Calculated properties

When MoN₃Y (Ama2, No. 40) is calculated with r2SCAN shifted to the HSE06 gap, the long-wavelength refractive index is 2.73, the optical dielectric constant is 7.44, the optical constant n at 589 nm is 2.99, the long-wavelength birefringence is 0.110, the birefringence (λ = 589 nm) is 0.181 and the E_onset (direct absorption, α = 1/μm) is 2.36 eV. When GaHPo (Cm, No. 8) is calculated with r2SCAN shifted to the HSE06 gap + SOC, the long-wavelength refractive index is 3.04, the optical dielectric constant is 9.24, the optical constant n at 589 nm is 3.46, the long-wavelength birefringence is 0.631, the birefringence (λ = 589 nm) is 0.702 and the E_onset (direct absorption, α = 1/μm) is 1.05 eV. When cinnabar-type HgO is calculated with r2SCAN+rVV10 shifted to the HSE06 gap, the long-wavelength refractive index is 2.35, the optical dielectric constant is 5.53, the optical constant n at 589 nm is 2.48, the long-wavelength birefringence is 0.146, the birefringence (λ = 589 nm) is 0.156 and the E_onset (direct absorption, α = 1/μm) is 2.74 eV. In experiments on HgO (montroydite, Pnma), the size of the birefringence is 0.28 (at 671 nm, greatest minus least index, Li light). In experiments on HgO (phase not stated), the refractive index is 2.37 (at 589 nm, lower of two listed values). We ran r2SCAN+rVV10 shifted to the HSE06 gap on BiLiNpS₄ (Imma, No. 74) and found that its long-wavelength refractive index is 2.55, its optical dielectric constant is 6.48, its optical constant n at 589 nm is 2.77, its long-wavelength birefringence is 0.072, its birefringence (λ = 589 nm) is 0.155 and its E_onset (direct absorption, α = 1/μm) is 2.22 eV. We ran r2SCAN+rVV10 shifted to the HSE06 gap on C9H13NO6S (P21) and found that its long-wavelength refractive index is 1.67, its optical dielectric constant is 2.79, its optical constant n at 589 nm is 1.70, its long-wavelength birefringence is 0.191, its birefringence (λ = 589 nm) is 0.216 and its Abbe number V_d is 32. When BaF₆Sn₂ (C2/c, No. 15) is calculated with r2SCAN shifted to the HSE06 gap, the long-wavelength refractive index is 1.71, the optical dielectric constant is 2.93, the optical constant n at 589 nm is 1.75, the long-wavelength birefringence is 0.049, the birefringence (λ = 589 nm) is 0.060 and the Abbe number V_d is 27. When La₃O₁₄Sb₃Zn₂ (R-3m, No. 166) is calculated with r2SCAN shifted to the HSE06 gap, the long-wavelength refractive index is 1.96, the optical dielectric constant is 3.85, the optical constant n at 589 nm is 2.00, the long-wavelength birefringence is 0.024, the birefringence (λ = 589 nm) is 0.026 and the Abbe number V_d is 40. When HoNaSe₂ (R-3m, No. 166) is calculated with r2SCAN+rVV10 shifted to the HSE06 gap, the long-wavelength refractive index is 2.35, the optical dielectric constant is 5.54, the optical constant n at 589 nm is 2.50, the long-wavelength birefringence is 0.129, the birefringence (λ = 589 nm) is 0.172 and the Abbe number V_d is 12. When Cl₆Cs₂TlY (P2₁/c, No. 14) is calculated with r2SCAN+rVV10 shifted to the HSE06 gap, the long-wavelength refractive index is 1.73, the optical dielectric constant is 2.99, the optical constant n at 589 nm is 1.76, the long-wavelength birefringence is 0.010, the birefringence (λ = 589 nm) is 0.011 and the Abbe number V_d is 33. When C₄₁H₃₅FeNP₂ (P1, No. 1) is calculated with r2SCAN+rVV10 shifted to the HSE06 gap, the long-wavelength refractive index is 1.85, the optical dielectric constant is 3.43, the optical constant n at 589 nm is 1.91, the long-wavelength birefringence is 0.148, the birefringence (λ = 589 nm) is 0.198 and the Abbe number V_d is 16. We ran r2SCAN shifted to the HSE06 gap on Nd₃O₇Ru (Amm2, No. 38) and found that its long-wavelength refractive index is 2.28, its optical dielectric constant is 5.18, its optical constant n at 589 nm is 2.42, its long-wavelength birefringence is 0.037, its birefringence (λ = 589 nm) is 0.041 and its E_onset (direct absorption, α = 1/μm) is 2.67 eV. We ran r2SCAN+U shifted to the HSE06 gap on BaFeCr2O8 (P-1) and found that its long-wavelength refractive index is 2.28, its optical dielectric constant is 5.18, its optical constant n at 589 nm is 1.62, its long-wavelength birefringence is 0.242, its birefringence (λ = 589 nm) is 1.170 and its E_onset (direct absorption, α = 1/μm) is 1.63 eV. When ScCrV2O6 (P1) is calculated with r2SCAN+U shifted to the HSE06 gap, the long-wavelength refractive index is 2.23, the optical dielectric constant is 4.98, the optical constant n at 589 nm is 2.34, the long-wavelength birefringence is 0.087, the birefringence (λ = 589 nm) is 0.112 and the Abbe number V_d is 11. We ran r2SCAN shifted to the HSE06 gap on K4MnNp3O12 (Im-3m) and found that its long-wavelength refractive index is 2.13, its optical dielectric constant is 4.53, its optical constant n at 589 nm is 2.22, its Abbe number V_d is 17, its E_onset (direct absorption, α = 1/μm) is 3.30 eV and its calculated absorption onset energy minus bandgap is 0.32 eV. We ran r2SCAN+U shifted to the HSE06 gap on NdDyCr2O8 (F222) and found that its long-wavelength refractive index is 2.14, its optical dielectric constant is 4.57, its optical constant n at 589 nm is 2.47, its long-wavelength birefringence is 0.184, its birefringence (λ = 589 nm) is 0.211 and its E_onset (direct absorption, α = 1/μm) is 2.29 eV. We ran r2SCAN shifted to the HSE06 gap on Ba₂Bi₂CuF₁₄Mg (C2/c, No. 15) and found that its long-wavelength refractive index is 1.56, its optical dielectric constant is 2.43, its optical constant n at 589 nm is 1.57, its long-wavelength birefringence is 0.005, its birefringence (λ = 589 nm) is 0.005 and its Abbe number V_d is 76. We ran r2SCAN shifted to the HSE06 gap + SOC on Br₈Pb₃Ra (Pm-3m, No. 221) and found that its long-wavelength refractive index is 2.19, its optical dielectric constant is 4.79, its optical constant n at 589 nm is 2.32, its Abbe number V_d is 11, its E_onset (direct absorption, α = 1/μm) is 3.13 eV and its calculated absorption onset energy minus bandgap is 0.08 eV. We ran r2SCAN shifted to the HSE06 gap on TlPu(SO4)2 (C2/m) and found that its long-wavelength refractive index is 1.65, its optical dielectric constant is 2.73, its optical constant n at 589 nm is 1.67, its long-wavelength birefringence is 0.039, its birefringence (λ = 589 nm) is 0.040 and its Abbe number V_d is 64. When AsLa₃S₆ (Cmc2₁, No. 36) is calculated with r2SCAN+rVV10 shifted to the HSE06 gap, the long-wavelength refractive index is 2.50, the optical dielectric constant is 6.23, the optical constant n at 589 nm is 2.69, the long-wavelength birefringence is 0.008, the birefringence (λ = 589 nm) is 0.055 and the Abbe number V_d is 8.1. We ran r2SCAN shifted to the HSE06 gap on Rb2BaPu3O12 (R-3m) and found that its long-wavelength refractive index is 2.07, its optical dielectric constant is 4.28, its optical constant n at 589 nm is 2.19, its long-wavelength birefringence is 0.079, its birefringence (λ = 589 nm) is 0.187 and its Abbe number V_d is 8.3. We ran r2SCAN shifted to the HSE06 gap on La3BeScS7 (P63) and found that its long-wavelength refractive index is 2.50, its optical dielectric constant is 6.26, its optical constant n at 589 nm is 2.72, its long-wavelength birefringence is 0.004, its birefringence (λ = 589 nm) is 0.043 and its E_onset (direct absorption, α = 1/μm) is 2.02 eV. We ran r2SCAN shifted to the HSE06 gap on O₁₂Se₂TlV₃ (P6₃, No. 173) and found that its long-wavelength refractive index is 2.16, its optical dielectric constant is 4.69, its optical constant n at 589 nm is 2.25, its long-wavelength birefringence is 0.269, its birefringence (λ = 589 nm) is 0.301 and its Abbe number V_d is 18. When As₂CsPRb (Fmmm, No. 69) is calculated with r2SCAN+rVV10 shifted to the HSE06 gap, the long-wavelength refractive index is 2.62, the optical dielectric constant is 6.84, the long-wavelength birefringence is 0.809, the birefringence (λ = 589 nm) is 0.521, the E_onset (direct absorption, α = 1/μm) is 1.37 eV and the calculated absorption onset energy minus bandgap is 0.33 eV. When AuLaO₃Sr (Cmcm, No. 63) is calculated with r2SCAN shifted to the HSE06 gap, the long-wavelength refractive index is 2.06, the optical dielectric constant is 4.23, the optical constant n at 589 nm is 2.12, the long-wavelength birefringence is 0.123, the birefringence (λ = 589 nm) is 0.140 and the Abbe number V_d is 22.